{"compound": "Hf6CN3", "space_group": "Pm", "method": "DFT (r2SCAN)", "unit cell dimension a [Å]": 5.577, "unit cell dimension b [Å]": 3.221, "c lattice constant [Å]": 7.998, "angle between the a and c axes of the conventional cell [deg]": 103.4}
{"compound": "TiCrO4 (titanium chromium oxide)", "space_group": "Cmmm, No. 65", "method": "DFT-PBE", "unit cell dimension a [Å]": 6.451, "unit cell dimension b [Å]": 6.483, "c lattice constant [Å]": 2.937, "theoretical density [g cm⁻³]": 4.431, "average nearest-neighbor distance ⟨dNN⟩ [Å]": 1.929, "shortest interatomic distance [Å]": 1.914}